Simulation summary

## a-InGaZnO (In:Ga:Zn = 10:1:1), O atom (bonded to 3 In and 1 Zn; 3.24 Å from the defect) at interstitial H (charge +1; as a hydroxyl; nearest metals In at 2.5 Å, In at 2.6 Å, In at 2.6 Å, In at 2.8 Å and In at 3.1 Å)
HSE06 on r2SCAN geometries results
remark: such values missed their lab check; a learned potential made the glass; includes a lasting rearrangement of the glass
¹⁷O quadrupolar coupling constant C_Q: 2.27 MHz

## a-In-Ga-O (cation ratio In:Ga = 1:5), O atom (bonded to 1 In and 2 Ga; 3.31 Å from the defect) at an O vacancy with two H 3.9 and 4.1 Å away (charge 0; as two H on metals; the missing O was bonded to 3 Ga; the metals nearest to the vacant site are Ga at 2.1 Å, Ga at 2.1 Å, Ga at 2.8 Å, Ga at 2.9 Å and Ga at 2.9 Å)
HSE06 on r2SCAN geometries results
remark: such values missed their lab check; a learned potential made the glass; includes a lasting rearrangement of the glass
¹⁷O quadrupolar coupling constant C_Q: 5.42 MHz